We ran DFT (PBEsol) on SnSi2C3 (Imm2, no. 44) and found that its volume is 12.0 Å³/atom.
We ran rigid-ion Morse (force field) on CaSnO3 (R-3, no. 148) (-2% uniaxial deformation along [11-20]) (remark: without LO-TO splitting) and found that its ω_max(Γ) is 740 cm-1.
When antifluorite Li2Te (Fm-3m, no. 225) is calculated with r2SCAN meta-GGA, the static relative permittivity is 8.1.
We ran r2SCAN meta-GGA on Ti3Nb3Al2C4 (P-3m1) and found that its volume is 13.1 Å³/atom.
We ran HSE06 hybrid DFT on CaCu2Zn2B (P4/mmm, no. 123) (at the lattice parameters of CaRu2Zn2B) and found that its calculated energy band gap is 0.00 eV.
We ran r2SCAN meta-GGA on Li3AgGe2O6 (P21, no. 4) and found that its volume is 11.9 Å³/atom.
When Mo3Mn (Cmmm, no. 65) is calculated with r2SCAN meta-GGA, the volume is 15.1 Å³/atom.
We ran PET-OMat-S (machine-learned potential) on arsenopyrite-type IrN2 (-1.5% uniaxial deformation along [100]) and found that its energy relative to the unstrained structure is 4.444 meV per atom and its tension-positive uniaxial stress is -10.13 GPa.
When GaAlN2 (R-3m, no. 166) (+2.25% [0001] uniaxial strain, lateral dimensions fixed) is calculated with HSE06 hybrid DFT, the calculated E_g^dir is 3.706 eV.
When K2CaCdSb2 (P-4m2, no. 115) (-1.2% uniaxial deformation along [100]) is calculated with HSE06 hybrid DFT (remark: without LO-TO splitting), the ω_max(Γ) is 210 cm-1.
We ran GAM on CsOsF6 (R-3) (+3% uniaxial strain along [1-100]) (remark: doubtful) and found that its maximum local spin moment is 2.205 μ_B.
When Ag2SnSe2Te (Cmc21, no. 36) is calculated with r2SCAN meta-GGA (remark: doubtful: the gap is so narrow that the bands may be inverted), the direction-averaged hole mass m_h (harmonic mean) is 0.369 m_0.
When In4Al2PSb5 (P3m1) is calculated with DFT (PBEsol) (remark: without LO-TO splitting), the ω_max(Γ) is 402 cm-1.
We ran r2SCAN meta-GGA on Pt2NiGa (P4/mmm, no. 123) (under +6.75% shear between [001] and [100]) and found that its mean nearest-neighbor separation is 2.571 angstrom, its shortest Ni–X distance (X in the first shell) is 2.571 angstrom and its longest Ni bond length in the first coordination shell is 2.755 angstrom.
We ran optB88-vdW on Li2HfCl6 (R-3) (remark: without LO-TO splitting) and found that its ω_max(Γ) is 329 cm-1.
We ran DFT-LDA on CdBeSSe (Pmn21, no. 31) and found that its direction-averaged hole mass m_h (harmonic mean) is 0.424 m_0.